DFT results

[Stillinger-Weber (force field)] monoclinic Zn2Hg2S2TeSe in Pm: enthalpy of mixing ΔH_mix from the P3m1 end members ZnHgSSe and ZnHgSTe = 1.617 meV atom⁻¹